Compound  Space group  Case  Functional  Remark  Result
MnZn₃Te₄  P-42m  +1.6% biaxial strain in the (110) plane  HSE  -  lattice constant a 6.223 Å; lattice constant c 6.306 Å; density 5.180 g/cm³; mean distance to the nearest neighbour 2.690 Å; shortest distance from Zn to its first shell of neighbours 2.679 Å; longest distance from Zn to its first shell of neighbours 2.700 Å
Heusler NbCo₂Al  -  +1.6% biaxial strain in the (001) plane  r²SCAN  -  density 7.420 g/cm³; mean distance to the nearest neighbour 2.586 Å; shortest distance from Nb to its first shell of neighbours 2.586 Å; longest distance from Nb to its first shell of neighbours 2.586 Å; strain normal to the (001) plane -1.390 %
Mg₂ZnAsClI₂  Pm  -  Hartree-Fock  doubtful: it includes the strain energy of another functional's geometry  energy of mixing from Zn3AsClI2 and Mg3AsClI2 in the Pm structure -40.10 meV/atom
Mn₃ZnS₂Te₂  Pm  +2.4% shear strain between [001] and [010]  HLE16  -  largest spin moment on one atom 4.574 μB
YMn₂Si₂  Fmmm  -  HISS  doubtful  volume 18 Å³ per atom
MgHg₂ZnTe₄  R3m  -  HSE  -  volume 33 Å³ per atom
chalcopyrite MgSiP₂  I-42d  -1% uniaxial strain along [110]  r²SCAN  -  energy relative to the unstrained cell 0.567 meV/atom; uniaxial stress, positive in tension -0.874 GPa
AlHCl  I4/mmm  -  GGA-PBEsol  -  volume 22 Å³ per atom
RbLaPbF₆  P3  on the lattice of CsLaPbF6  HSE  -  calculated band gap 6.5 eV
hexagonal MoP  -  -1% biaxial strain in the (11-20) plane  HISS  -  lowest optical phonon at the zone centre (negative if imaginary) 444.5 cm⁻¹
Ag₂GeTe₂S  Cmc2₁  at 3 GPa  B1WC  -  calculated smallest direct gap 1.111 eV
As₃PTe₆  Cm  -  PET-MAD-S 1.6+D3(BJ) (machine-learned potential)  -  formation energy 0.0 eV per atom
CsBiS₂  R3m  -  PBEsol+D3(BJ)  -  formation energy -0.9 eV per atom
langasite-type Ca₃Al₃Si₂TaO₁₄  -  -  r²SCAN  -  formation energy -3.3 eV per atom
SrAs₂Se₄  P1  -  GGA-PBEsol  doubtful  mean electronic relative permittivity 9.748; long-wavelength refractive index (mean over directions) 3.122
Cs₃KAu₂P₂  Pm  -  HSE  -  calculated band gap 1.4 eV